Crystal	Space group	Theory	Remark	Result	measured
CaLaCuSeS2	Cmcm	HSE06	-	electronic permittivity 5.79; refractive index 2.41; birefringence 0.167; reflectance below the gap 0.171; electronic polarisability 21.1 Å³ per formula unit	-
Sc4YLa3O12	No. 6	HSE06	-	electronic permittivity 4.25; refractive index 2.06; birefringence 0.041; reflectance below the gap 0.120; electronic polarisability 32.4 Å³ per formula unit	-
CuPt-ordered GaInP2	No. 160	r²SCAN	-	electronic permittivity 9.71; ionic permittivity 2.63; refractive index 3.12; birefringence 0.009; reflectance below the gap 0.264; electronic polarisability 16.3 Å³ per formula unit	-
Cu2BaO4	No. 88	r²SCAN	-	electronic permittivity 8.25; ionic permittivity 4.47; refractive index 2.87; birefringence 0.753; reflectance below the gap 0.234; electronic polarisability 15.7 Å³ per formula unit	-
Zn2MgBaF8	No. 2	r²SCAN	-	electronic permittivity 2.20; ionic permittivity 5.26; refractive index 1.48; birefringence 0.058; reflectance below the gap 0.038; electronic polarisability 11.6 Å³ per formula unit	-
BaSrCa2S4	Imma	HSE06	-	electronic permittivity 4.41; refractive index 2.10; birefringence 0.005; reflectance below the gap 0.126; electronic polarisability 26.7 Å³ per formula unit	-
Rb2CoF4	I4/mmm	r²SCAN+U and HSE06	-	electronic permittivity 2.18; ionic permittivity 3.70; refractive index 1.48; birefringence 0.010; reflectance below the gap 0.037; electronic polarisability 7.89 Å³ per formula unit	-
Se2S	C2	HSE06	-	electronic permittivity 7.27; refractive index 2.70; birefringence 0.818; reflectance below the gap 0.211; electronic polarisability 12.6 Å³ per formula unit	-
Ba5B3O9Br	No. 20	r²SCAN	-	electronic permittivity 3.16; ionic permittivity 8.88; refractive index 1.78; birefringence 0.018; reflectance below the gap 0.078; electronic polarisability 31.5 Å³ per formula unit	-
MgCd2S3	Cmc21	r²SCAN	-	electronic permittivity 4.74; ionic permittivity 3.18; refractive index 2.18; birefringence 0.017; reflectance below the gap 0.137; electronic polarisability 19.4 Å³ per formula unit	-
WCaSr2O6	No. 59	r²SCAN	has imaginary modes	electronic permittivity 3.94; refractive index 1.99; birefringence 0.037; reflectance below the gap 0.109; electronic polarisability 16.8 Å³ per formula unit; highest polar longitudinal frequency 870 cm-1	-
SrAl2O7B2	No. 155	r²SCAN	-	electronic permittivity 2.37; ionic permittivity 2.91; refractive index 1.54; birefringence 0.068; reflectance below the gap 0.045; electronic polarisability 12.5 Å³ per formula unit	-
rubidium hexafluoroarsenate	No. 148	HSE06	-	electronic permittivity 1.94; refractive index 1.39; birefringence 0.011; reflectance below the gap 0.027; electronic polarisability 6.84 Å³ per formula unit	-
SrMnB2O6	No. 148	r²SCAN+U and HSE06	-	electronic permittivity 3.92; ionic permittivity 6.14; refractive index 1.98; birefringence 0.311; reflectance below the gap 0.108; electronic polarisability 12.8 Å³ per formula unit	-
Pb4Zr3TiO12	Cm	r²SCAN	-	electronic permittivity 5.60; ionic permittivity 48.4; refractive index 2.37; birefringence 0.088; reflectance below the gap 0.165; electronic polarisability 41.2 Å³ per formula unit	-
alpha-Bi2O3	P21/c	HSE06	-	electronic permittivity 5.60; refractive index 2.37; birefringence 0.156; reflectance below the gap 0.165; electronic polarisability 12.1 Å³ per formula unit	refractive index 2.45 (monoclinic, at 589 nm, only one index listed)
LiCu(SO4)F	C2/c	r²SCAN and HSE06	-	electronic permittivity 2.65; ionic permittivity 6.35; refractive index 1.63; birefringence 0.148; reflectance below the gap 0.057; electronic polarisability 7.42 Å³ per formula unit	-
SnMgCaF6	No. 149	HSE06	-	electronic permittivity 2.40; refractive index 1.55; birefringence 0.006; reflectance below the gap 0.046; electronic polarisability 10.2 Å³ per formula unit	-
VGdO3	No. 2	HSE06	-	electronic permittivity 4.45; refractive index 2.11; birefringence 0.111; reflectance below the gap 0.127; electronic polarisability 8.02 Å³ per formula unit	-
CuAu-ordered GaAlAs2	P-4m2	HSE06	-	electronic permittivity 9.40; refractive index 3.07; birefringence 0.004; reflectance below the gap 0.258; electronic polarisability 16.1 Å³ per formula unit	-
WVBaO6	No. 5	r²SCAN+U and HSE06	has imaginary modes	electronic permittivity 4.07; refractive index 2.02; birefringence 0.355; reflectance below the gap 0.114; electronic polarisability 16.0 Å³ per formula unit; highest polar longitudinal frequency 806 cm-1	-
Ca3La3B5O15	No. 186	r²SCAN	-	electronic permittivity 3.42; ionic permittivity 10.2; refractive index 1.85; birefringence 0.022; reflectance below the gap 0.089; electronic polarisability 32.6 Å³ per formula unit	-
Mo2MgO4	No. 227	HSE06	-	electronic permittivity 4.92; refractive index 2.22; birefringence 0.000; reflectance below the gap 0.143; electronic polarisability 11.4 Å³ per formula unit	-
pyrite-type platinum diphosphide	No. 205	r²SCAN	-	electronic permittivity 17.2; ionic permittivity 2.73; refractive index 4.15; birefringence 0.000; reflectance below the gap 0.374; electronic polarisability 9.46 Å³ per formula unit	-